DFT results

[TASK] near-interfacial H_i defect in a heterostructure of a-Al₂O₃ on bixbyite In₂O₃(001), depth of 1.2 Å in amorphous Al₂O₃ from interface 1, 1 O neighbor(s) in charge state +1, 2 In neighbor(s) in charge state -1 (remark: one site in one model; a metastable level in HSE06; its depth differs with its charge; the same calculation in HSE06 missed its lab check): 0/-1 transition level above the VBM of bixbyite In₂O₃ = 1.07 eV